formula; system; method; remark; result
a 6-layer stack of BN in Ab Bc Ca Bc Ca Bc stacking; sites lettered from the bottom, anions in capitals; rev-vdW-DF2 with spin-orbit coupling; not checked against measurements; "K-point valence band edge referenced to the upper vacuum level -5.897 eV; layer-projected weight of the valence band maximum (VBM) on layer 1 from the bottom 100 %; layer-projected weight of the valence band maximum (VBM) on layer 2 from the bottom 0.00 %; layer-projected weight of the valence band maximum (VBM) on layer 3 from the bottom 0.00 %; layer-projected weight of the valence band maximum (VBM) on layer 4 from the bottom 0.00 %; layer-projected weight of the valence band maximum (VBM) on layer 5 from the bottom 0.00 %"
a bilayer of WSiGeN4 (N-Si-N-W-N-Ge-N from the bottom) on WSi2N4 in AbBcBbA BcCaCcB stacking; sites lettered from the bottom, anions in capitals, strained to a common lattice; rev-vdW-DF2; not checked against measurements; "VB edge position relative to E_vac on the upper side -5.655 eV; CBM energy referenced to the top-surface vacuum level -3.953 eV"
bilayer of PtSSe (S-Pt-Se from the bottom) in AbC BaC stacking; sites lettered from the bottom, anions in capitals; r2SCAN+rVV10; not checked against measurements; "VB maximum position w.r.t. the vacuum above the slab (at 0.23 of the Γ→K segment) -5.209 eV; layer-projected weight of the valence band maximum (VBM) on layer 1 from the bottom 53 %; layer-projected weight of the valence band maximum (VBM) on layer 2 from the bottom 47 %; conduction band edge position Ec relative to the upper vacuum level, at 0.50 of the way from the zone center to M -4.198 eV; layer-projected weight of the conduction band minimum (CBM) on layer 1 from the bottom 24 %; layer-projected weight of the conduction band minimum (CBM) on layer 2 from the bottom 76 %"
a CuInP2S6-type monolayer of AgBiP2Se6; relaxed from a polar start, dipole pointing up; DFT-LDA; not checked against measurements; "VB edge position relative to E_vac on the upper side -5.637 eV; CBM energy referenced to the top-surface vacuum level -4.263 eV"
single-layer SnS2 stacked on polar single-layer In2Te3 with the α-In2Se3 structure; 2×2 on √3×√3 cells, rotated by 30°, the polar layer strained to fit, the polar layer's dipole towards SnS2, which lies on its fourfold side; optB86b-vdW; "not checked against measurements; rough, as the gap is nearly or fully closed"; "VB edge position relative to E_vac on the upper side -5.394 eV; CBM energy referenced to the top-surface vacuum level -5.469 eV"
parallel-aligned GaSe homobilayer with AbbA-BccB stacking order; at -2% biaxial strain, sites lettered from the bottom, anions in capitals; rev-vdW-DF2 with spin-orbit coupling; not checked against measurements; "VB maximum position w.r.t. the vacuum above the slab (at 0.14 of the Γ→K segment) -5.743 eV; layer-projected weight of the valence band maximum (VBM) on layer 1 from the bottom 49 %; layer-projected weight of the valence band maximum (VBM) on layer 2 from the bottom 51 %; energy of the conduction band bottom at the zone centre with the top-side vacuum level set to zero -3.954 eV; layer-projected weight of the conduction band minimum (CBM) on layer 1 from the bottom 51 %; layer-projected weight of the conduction band minimum (CBM) on layer 2 from the bottom 49 %"
a parallel bilayer of WSi2N4 in AbBcBbA BcCaCcB stacking; under a vertical pressure of 2 GPa, sites lettered from the bottom, anions in capitals; rev-vdW-DF2 with spin-orbit coupling; not checked against measurements; "E_VBM(Γ) − E_vac (top side) -5.106 eV; layer-projected weight of the valence band maximum (VBM) on layer 1 from the bottom 94 %; layer-projected weight of the valence band maximum (VBM) on layer 2 from the bottom 6 %; E_CBM(K) − E_vac (top side) -3.302 eV; layer-projected weight of the conduction band minimum (CBM) on layer 1 from the bottom 0.00 %; layer-projected weight of the conduction band minimum (CBM) on layer 2 from the bottom 100 %"
monolayer boron phosphide on a polar monolayer of α-In2Se3-type Ga2S3; 2×2 on √3×√3 cells, rotated by 30°, the polar layer strained to fit, the polar layer's dipole away from boron phosphide, which lies on its sixfold side; HSE06 on r2SCAN+rVV10 geometries; not checked against measurements; "VBM relative to the vacuum level above, at K of the folded supercell Brillouin zone -5.470 eV; layer-projected weight of the valence band maximum (VBM) on layer 1 from the bottom 4 %; layer-projected weight of the valence band maximum (VBM) on layer 2 from the bottom 96 %; energy of the conduction band bottom at the supercell zone center relative to the top-side vacuum -5.018 eV; layer-projected weight of the conduction band minimum (CBM) on layer 1 from the bottom 100 %; layer-projected weight of the conduction band minimum (CBM) on layer 2 from the bottom 0.00 %"
antiparallel bilayer of H-WTe2 on HfS2 in AbC AcA stacking; sites lettered from the bottom, anions in capitals, strained to a common lattice; HSE06 on r2SCAN+rVV10 geometries; "not checked against measurements; rough, as the gap is nearly or fully closed"; "K-point valence band edge referenced to the upper vacuum level -5.047 eV; layer-projected weight of the valence band maximum (VBM) on layer 1 from the bottom 1 %; layer-projected weight of the valence band maximum (VBM) on layer 2 from the bottom 99 %; energy of the conduction band bottom at M with the top-side vacuum level set to zero -4.961 eV; layer-projected weight of the conduction band minimum (CBM) on layer 1 from the bottom 99 %; layer-projected weight of the conduction band minimum (CBM) on layer 2 from the bottom 1 %"
a 5-layer stack of MoSe2 in AbA BcB CaC BcB CaC stacking; sites lettered from the bottom, anions in capitals; HSE06 on r2SCAN+rVV10 geometries; not checked against measurements; "E_VBM(Γ) − E_vac (top side) -5.450 eV; layer-projected weight of the valence band maximum (VBM) on layer 1 from the bottom 3 %; layer-projected weight of the valence band maximum (VBM) on layer 2 from the bottom 22 %; layer-projected weight of the valence band maximum (VBM) on layer 3 from the bottom 42 %; layer-projected weight of the valence band maximum (VBM) on layer 4 from the bottom 27 %; layer-projected weight of the valence band maximum (VBM) on layer 5 from the bottom 6 %"
an α-In2Se3-type monolayer of AlGaS2Se (S-Al-Se-Ga-S from the bottom); relaxed from a polar start, fourfold metal below and sixfold above; DFT (PBEsol); "not checked against measurements; another form is lower than the polar one"; "VB edge position relative to E_vac on the upper side -6.133 eV; CBM energy referenced to the top-surface vacuum level -5.212 eV"
monolayer HfSSe on monolayer GaSe, S-Hf-Se from the bottom, in AbbA BaC stacking; sites lettered from the bottom, anions in capitals, strained to a common lattice; HSE06 on r2SCAN+rVV10 geometries; not checked against measurements; "VB maximum position w.r.t. the vacuum above the slab (at 0.17 of the Γ→K segment) -6.334 eV; layer-projected weight of the valence band maximum (VBM) on layer 1 from the bottom 88 %; layer-projected weight of the valence band maximum (VBM) on layer 2 from the bottom 12 %; energy of the conduction band bottom at M with the top-side vacuum level set to zero -4.826 eV; layer-projected weight of the conduction band minimum (CBM) on layer 1 from the bottom 1 %; layer-projected weight of the conduction band minimum (CBM) on layer 2 from the bottom 99 %"